DFT results

Calculations on Sc4HgS2 (space group Cmcm) with r²SCAN yield an E_form of -1.41 eV per atom.
With Boltzmann equation in r2SCAN, we obtain for BeSiAsP (space group Cc) a fraction of the phonon thermal conductivity carried by interband tunneling at 300 K (r2SCAN BTE) of 0.09 %, a r2SCAN Boltzmann-transport lattice thermal conductivity anisotropy (highest/lowest direction) at 300 K of 1.09, a minimum over directions of the lattice thermal conductivity κl at 300 K from r2SCAN Boltzmann transport of 73.36 W/(m·K), a mean relative phonon linewidth at 300 K (r2SCAN) of 0.3 % and a mean phonon thermal conductivity at 300 K calculated with the r2SCAN functional of 76.01 W/(m·K).
Calculations on a (010) slab of SrZrO3 (space group Pnma) with r²SCAN yield a specific surface energy of 1.25 J/m².
With revTPSS, we obtain for TiMn (space group Pm-3m) an E_form of -0.26 eV per atom.